DFT results

At the r2SCAN level, the (110) surface of Hf5TaFe4 (P4/mmm) (8.8 Å film) shows a surface energy σ of 2.41 J m-2. At the r2SCAN level, the tetragonal TiVAl₂ (110) surface (P4/mmm, no. 123) (slab thickness = 5.8 Å) (remark: doubtful) shows a surface energy σ of 1.72 J m-2. At the vdW-DF3-opt2 level, the hexagonal Cu₅Al (101̄0) surface (P6̄2m, no. 189) (slab thickness = 11.5 Å) (remark: doubtful: it includes the strain energy of another functional's geometry) shows a surface energy σ of 1.89 J m-2. According to MS-PBEl, the trigonal CaMg₂AsSb (112̄0) surface (P3m1, no. 156) (slab thickness = 9.0 Å) (remark: doubtful: it includes the strain energy of another functional's geometry) has a surface energy σ of 0.66 J m-2. At the MACE-MPA-0 (machine-learned potential) level, the hexagonal Ta₂Ni₃Al (101̄0) surface (P6₃/mmc, no. 194) (slab thickness = 8.4 Å) shows a surface energy σ of 2.56 J m-2. At the HSE06 level, the (11-20) surface of KCaSbI6 (P312) (11.8 Å film) shows a surface energy σ of 0.14 J m-2. According to HSEsol, the (11-20) surface of Sc2C (P-3m1) (9.9 Å film) (remark: doubtful: it includes the strain energy of another functional's geometry) has a surface energy σ of 1.77 J m-2. According to HSEsol, the tetragonal Pt₄Ni₅ (100) surface (I4/mmm, no. 139) (slab thickness = 11.7 Å) (remark: doubtful: it includes the strain energy of another functional's geometry) has a surface energy σ of 1.86 J m-2.